Simulation summary

(0001)-oriented rhombohedral NaSc3S4 surface in R-3m
functional: GGA-PBEsol
E$_{surf}$: 0.66 J/m²

BeScAlTiO6 in P21/c
functional: r2SCAN meta-GGA
r2SCAN phonon thermal conductivity in the a direction at 300 K from Boltzmann transport theory: 8.51 W/(m K)
κ$_L$ along b at 300 K (r2SCAN, phonon BTE): 7.23 W/(m K)
c-axis lattice thermal conductivity at 300 K from the Boltzmann transport equation with r2SCAN: 8.07 W/(m K)
phonon mean free path at which the normalized cumulative κ$_L$ reaches 0.5 (BTE with r2SCAN, T = 300 K): 46.4 nm
isotopically pure average lattice thermal conductivity at 300 K (r2SCAN, BTE): 7.95 W/(m K)
4-phonon to total scattering rate ratio for heat-carrying modes (phonon BTE, r2SCAN, 300 K): 3.5 %

AgMn$_2$InSe$_4$ in I$\bar{4}$
functional: HSE06 hybrid DFT
computed smallest valence-to-conduction band separation at the same k-point: 1.86 eV

TlSn$_2$TeSe$_2$ in Imm2
functional: r2SCAN meta-GGA
average volume per atom: 30.0 Å³ per atom